DFT results

Q: What does RPBE give for Ru2USi2 (I4/mmm) (remark: in its own antiferromagnetic order)?
A: The net spin moment is 0.00 μ_B/atom.

Q: What does rev-vdW-DF2 give for Pb3Sc5 (P6_3/mcm)?
A: The net spin moment is 0.00 μ_B/atom.

Q: What does vdW-DF2 give for UB4 (P4/mbm) (remark: in its own antiferromagnetic order)?
A: The net spin moment is 0.00 μ_B/atom.

Q: What does optB88-vdW give for LiCrGe2O6 (P21/c) (remark: in its own antiferromagnetic order)?
A: The net spin moment is 0.00 μ_B/atom.